Computed values

Crystal; Space group; Case; Theory; Calculated band gap [eV]; expt.
hexagonal diamond Si; P63/mmc; -; HSE06; 1.00; optical gap = 1.2 eV (4H, single crystal)
NaAlNBr; R3m; lattice parameters set to CuAlNBr values; vdW-DF-cx; 0.00; -
FePtPdNi; Pmmm; (001) plane strained biaxially by -3.6%; PBE; 0.00; -
pyrochlore Bi2Ru2O7; -; (001) plane strained biaxially by +1%; LDA; 0.00; -